HfCoAl2 (P4/mmm), Ti substituting for Hf, 1 in 8
functional: optB86b-vdW
remark: doubtful
cell spin magnetic moment: 2.828 Bohr magnetons

MgGeAs2 (I-42d), V substituting for Mg, 1 in 10
functional: r2SCAN+rVV10
cell spin magnetic moment: 3 Bohr magnetons
highest spin magnetic moment among all atomic sites: 2.360 Bohr magnetons